We ran r2SCAN+rVV10 on ZrCl4 on the 2×1 reconstructed Ge(100) surface terminated by one Cl per dimer atom (molecularly adsorbed at 0.78 per nm²) and found that its shortest Zr(adsorbate)-Cl(surface) bond length is 2.97 Å and its largest adsorption-induced change in Zr-Cl bond length is 0.118 Å.